First-principles data

formula & case & functional & remark & result \\
\hline
clean (110) surface of tungsten & HfCl4 adsorbed on a full inhibitor layer of 1-octanethiol (bound by OctSH → C8H17S* + ½ H2; 6.1 per nm²), less one molecule per cell,, surface cell area 1.48 nm², p = 10 Pa & transition-state theory on r2SCAN+rVV10 & not checked against measurements; with estimated vibrations & log10 of the equilibrium fractional coverage by the intact molecule, ignoring reactions (250 °C) -10.1 \\
clean TiN(100) & inhibitor layer of phenylphosphonic acid (bound by PhPO3H2 → PC6H6O3* + ½ H2), surface cell area 1.78 nm² & optB88-vdW//r2SCAN+rVV10 & r2SCAN+rVV10 missed its lab check on layers' densities and losses; its electronic state is in doubt & saturation coverage (until sites run out or further molecules gain over 2.0 eV less than the first) 4.5 molecules per nm² \\